First-principles data

bare Ir(111) surface, surface Ir atom (bonded to 9 Ir, and to Ir of the adsorbate; level with the adsorbate-free surface's top heavy atom; one of 2 alike) beside intact adsorbed (1,3-cyclohexadiene)(methylcyclopentadienyl)iridium, adsorption density 0.98 nm⁻² by r²SCAN on r²SCAN+rVV10 geometries (remark: partly dissociated, with a bond stretched by over 18%) → Q$_{Bader}$ of Ir (ground state) -0.07 e, Bader charge of Ir with the core hole (hole charge included) -0.23 e, initial-state Ir 4f7/2 CLS range over like atoms (max − min) 0.14 eV